* (101) surface of α-cristobalite SiO$_{2}$ with 4.9 OCH$_{3}$ groups per nm², band of the Si-O stretch of O bonded to C and Si (mixed with the motion of the slab's own bonds; O-C stretch of CH3 bonded to O; 8 modes per cell), cell area 1.6 nm²: rev-vdW-DF2 average length of the stretching bonds 1.632 Å
* clean Si(001)-2×1, band of the Si-H stretch of SiH bonded to three Si (one mode per cell) at the reacting site after the step GeH4(g) → GeH3* + H* (at the two atoms of one dimer (bare Si and bare Si)), 2.4 nm² cell: PBEsol (remark: the product may have lower forms) average length of the stretching bonds 1.508 Å